Compound & Space group & System & lab value & Method & Remark & Surface energy [J/m²] \\
\hline
wurtzite AlAs & - & (112̄0) slab, 16.2 Å thick layer & - & RPBE & doubtful: it includes the strain energy of another functional's geometry & 0.58 \\
Zr₃Hf & P6̄m2 & (112̄0) slab, 4.8 Å thick layer & - & RPBE & doubtful: it includes the strain energy of another functional's geometry & 1.51 \\
fcc Ag & - & (111) slab, 4.8 Å thick layer & Ag (Fm-3m): mean surface energy = 1.14 J/m² (crystal-vapour) & DFT (PBE) & - & 0.73 \\
TiZrSr₂O₆ & I4/m & (100) slab, 5.6 Å thick layer & - & DFT (PBEsol) & - & 0.99 \\
Si₂CGe & Pmn2₁ & (100) slab, 5.2 Å thick layer & - & PET-OMAD-S (machine-learned potential) & - & 1.38 \\
thortveitite-type Mg2As2O7 & C2/m & (110) surface, 5.1 Å film & - & SevenNet-0+D3(BJ) (machine-learned potential) & - & 0.82 \\
Ni₂Fe₃ & I4/mmm & (110) slab, 3.5 Å thick layer & - & EAM (force field) & - & 1.68 \\
Ti₂BC & P2₁/m & (100) slab, 4.4 Å thick layer & - & DFT (PBEsol) & - & 1.92 \\
AlGaN₂ & Pmn2₁ & (100) slab, 9.4 Å thick layer & - & PET-OMat-S (machine-learned potential) & - & 1.96 \\
AlGa₂NP₂ & Cm & (010) slab, 3.7 Å thick layer & - & PET-MAD-S 1.6 (machine-learned potential) & - & 0.66 \\
HgK₄P₂ & R3̄m & (112̄0) slab, 11.2 Å thick layer & - & DFT (PBE) & doubtful: it includes the strain energy of another functional's geometry & 0.29 \\
NiPd & Pmmn & (001) slab, 5.4 Å thick layer & - & SevenNet-0 (machine-learned potential) & - & 1.46 \\
W2MoN3 & P-6m2 & (11-20) surface, 7.1 Å film & - & DFT (PBEsol) & - & 2.20 \\
CoFe₂ & Fmmm & (001) slab, 12.1 Å thick layer & - & DFT (PBE) & - & 2.44 \\
alpha-CsCl & Pm3̄m & (110) slab, 8.6 Å thick layer & - & TPSS & doubtful: it includes the strain energy of another functional's geometry & 0.11 \\
Fe4Ni3 & C2/m & (110) surface, 11.8 Å film & - & DFT (PBE) & - & 2.11 \\
Sn₃CuAu₂ & P3̄m1 & (101̄0) slab, 7.4 Å thick layer & - & vdW-DF-cx & doubtful: it includes the strain energy of another functional's geometry & 1.09 \\
Y₂O₃ & R3̄c & (0001) slab, 10.1 Å thick layer & Y2O3 (cubic, Ia-3): mean surface energy = 1.66 J/m² (surface enthalpy) & DFT (LDA) & doubtful: it includes the strain energy of another functional's geometry & 1.70 \\
AlN & Fm-3m & (001) surface, 10.1 Å film & - & DFT (PBE) & doubtful: it includes the strain energy of another functional's geometry & 1.25 \\
zinc-blende GaAs & F4̄3m & (110) slab, 14.3 Å thick layer & surface energy = 0.87 J/m² ((110) face, fracture energy, fracture experiments) & Tersoff (force field) & - & 0.92 \\
Al₂GaPAs₂ & P3m1 & (112̄0) slab, 4.0 Å thick layer & - & PET-OMat-S (machine-learned potential) & - & 0.56 \\
wurtzite CdTe & P63mc & (10-10) surface, 8.1 Å film & - & PET-OMAD-S+D3(BJ) (machine-learned potential) & - & 0.43 \\
NbAlO₄ & Cmmm & (010) slab, 13.2 Å thick layer & - & DFT (PBE) & - & 0.30 \\
SnNi₂Li & Fm3̄m & (110) slab, 6.4 Å thick layer & - & PET-OMat-S (machine-learned potential) & - & 1.08 \\
Zn₂Ag & P6₃/mmc & (101̄0) slab, 13.1 Å thick layer & - & MACE-MPA-0 (machine-learned potential) & - & 0.74 \\
KSbSe₂ & P2/c & (001) slab, 12.5 Å thick layer & - & DFT (r2SCAN) & doubtful: it includes the strain energy of another functional's geometry & 0.14 \\
Ni₂PtFe & Pmmm & (110) slab, 8.4 Å thick layer & - & DFT (r2SCAN) & doubtful: it includes the strain energy of another functional's geometry & 1.87 \\
WGeSi & I4mm & (100) surface, 4.9 Å film & - & DFT (PBE) & doubtful: it includes the strain energy of another functional's geometry & 2.12 \\
MoW₂TaN₄ & P3m1 & (112̄0) slab, 4.3 Å thick layer & - & PET-MAD-S 1.6 (machine-learned potential) & - & 2.61 \\
CuPt-ordered InGaSb2 & R3m & (11-20) surface, 4.5 Å film & - & DFT (PBE) & - & 0.30 \\
NbTa₄C₅ & C2/m & (100) slab, 4.6 Å thick layer & - & vdW-DF-C09 & doubtful: it includes the strain energy of another functional's geometry & 4.21 \\
HfTaSi & Ima2 & (010) surface, 6.3 Å film & - & DFT (PBE) & doubtful: it includes the strain energy of another functional's geometry & 3.03 \\